η-Pd2Zr4O (3 1 1) surface; PBEsol; surface energy 1.92 J/m²
GeS2 (I-42d); HSE06; computed band gap E_g 3.79 eV; vs expt.: GeS2 (phase not stated): band gap 3.4 eV
Ag2PdCs2 (Immm); r²SCAN; volume per atom 31.7 Å3/atom
fergusonite NbLaO4; r²SCANh; ion-clamped dielectric constant 4.22; min. optical phonon freq. (Γ point) 94 cm⁻¹; maximum phonon frequency ω_max at Γ (with NAC) 841 cm⁻¹